First-principles data

crystal	space group	method	4d orbital population per Nb atom (occupied states)	occupied Nb 4d band center relative to the Fermi level [eV]	4d orbital population per Pd atom (occupied states)	occupied Pd 4d band center relative to the Fermi level [eV]	5d orbital population per Pt atom (occupied states)	occupied Pt 5d band center relative to the Fermi level [eV]
orthorhombic Nb-Pd-Pt compound Nb14PdPt	Cmmm	r²SCAN	4.2	-1.84	9.1	-3.99	8.7	-4.35